| Compound | Symmetry | Method | Result |
|---|---|---|---|
| Ba2TaO4 | I4/mmm | r2SCAN | ⟨V_Bader⟩(Ba) 23.9 Å^3; ⟨V_Bader⟩(Ta) 9.8 Å^3; ⟨V_Bader⟩(O) 13.6 Å^3 |
| Ti2Pd6Cu | Fmmm | r2SCAN | small-sphere absorption in water over the 400–700 nm range 10 μm²/μm³; small-sphere absorption in water over the 700–1350 nm range 3.8 μm²/μm³ |
| MnGe | P6/mmm | r2SCAN | average interband ε₂ between 800 and 2500 nm 19 |
| Sm2Co15Ga2 | R-3m | r2SCAN | electronic density of states at the Fermi level N(EF) 0.65 per eV per atom |
| NaTlSn2Se4 | P2/m | r2SCAN+rVV10 | atomic volume 26 Å3/atom |
| KCN (potassium cyanide) | Cc | r2SCAN | zz component of the N electric-field-gradient tensor in its principal axis system -9.32 ×10²¹ V/m²; (Vxx − Vyy)/Vzz at the N site 0.02; absolute value of eQV_zz/h at the nitrogen nucleus 4.61 MHz; highest NQR transition frequency for N 3.48 MHz |
| Cs3AgCa2F9 | C2/m | r2SCAN shifted to the HSE06 gap | zero-frequency electronic refractive index 1.55; electronic contribution to the dielectric constant 2.40; optical constant n at 589 nm 1.57; birefringence in the long-wavelength limit 0.036; birefringence Δn at 589 nm 0.040; E_onset (direct absorption, α = 1/μm) 4.31 eV |
| Ca6NiSb2 | P-62m | r2SCAN+rVV10 | total magnetic moment per atom 0.0 μ_B/atom |
| Y3Mg | P4/mmm | r2SCAN | saturation magnetization 0.066 T; Fermi-level spin polarization 7 % |
| Ca2InAlS5 | Cmc21 | r2SCAN | absolute value of eQV_zz/h at the aluminum nucleus 4.88 MHz; highest NQR transition frequency for Al 1.37 MHz |
| Zr3NiPdAuZn3 | P-6 | r2SCAN | small-sphere absorption in water over the 400–700 nm range 14 μm²/μm³; small-sphere absorption in water over the 700–1350 nm range 4.8 μm²/μm³ |
| Ir2(SO4)3 (iridium(III) sulfate) | R-3 | r2SCAN | density of states effective mass for electrons 10 m₀; 300 K effective density of conduction-band states NC 8.1e+20 per cm³; energy separation between the two lowest conduction bands 0.00 eV; mh* 16 m₀; hole DOS effective mass 20 m₀; Nv at 300 K 2.2e+21 per cm³ |
| LaAgZnAl2 | I-4m2 | r2SCAN | theoretical energy gap 0.0 eV |
| Ba2Rh3Sn | R-3m | r2SCAN | atomic volume 22 Å3/atom |
| Mg3InGa2 | P4/mmm | r2SCAN | compression modulus 51 GPa |
| ZrNi3Si2 | P6/mmm | r2SCAN | average interband ε₂ between 800 and 2500 nm 27 |